{"compound": "α-cristobalite SiO2(101) with 4.9 single silanols per nm²", "system": "reaction O-In(NMe2)2* + H2O → O-In(NMe2)(OH)* + HNMe2 (co-reactant's ligand exchange; following O-H* + In(NMe2)3 → O-In(NMe2)2* + HNMe2; the grafted In is bonded to one O and one OH of the surface), 1.63 nm² cell", "method": "HSE06-D3(BJ)//r2SCAN+rVV10", "remark": "the starting surface has a lower form", "calculated gap of the thin slab with its surface states (before the step) [eV]": 4.72, "highest occupied level of the slab (before the step, relative to vacuum) [eV]": -6.25, "lowest unoccupied level of the slab (before the step, relative to vacuum) [eV]": -1.54, "calculated gap of the thin slab with its surface states (at the transition state) [eV]": 4.90, "calculated gap of the thin slab with its surface states (after the step, with any gaseous product gone) [eV]": 4.95, "highest occupied level of the slab (after the step, with any gaseous product gone, relative to vacuum) [eV]": -6.90}
{"compound": "otherwise H-covered Si(110)", "system": "reaction Ge2H5* + H* → GeH2* + GeH4(g) (elimination from an adsorbed fragment; the group's GeH3 leaves with the other site's H, and its Ge atom bonds to that site) at two bonded surface atoms (Si-Ge2H5 and Si-H), 1.25 nm² cell", "method": "r2SCAN+rVV10", "remark": "its k-points omit Γ, so the gap may be too wide; the saddle covers only part of the step", "calculated gap of the thin slab with its surface states (at the transition state) [eV]": 0.79}
{"compound": "β-Si3N4(0001) with surface group densities of 6.0 nm⁻² for NH2 and 6.0 nm⁻² for NH", "system": "etch step (*N)2SiF2 + HCl(g) + NH3(g) → (*N)SiClF2 + *NH + NH3(g) (HCl breaking the Si-N back bond, with NH3 as the proton's relay; once the site has reacted with 1 HF; the site also has a dative bond to *NH2), in-plane cell area of 1.50 nm²", "method": "HSE06-D3(BJ)//r2SCAN+rVV10", "calculated gap of the thin slab with its surface states (before the step) [eV]": 4.39, "highest occupied level of the slab (before the step, relative to vacuum) [eV]": -5.19, "lowest unoccupied level of the slab (before the step, relative to vacuum) [eV]": -0.80}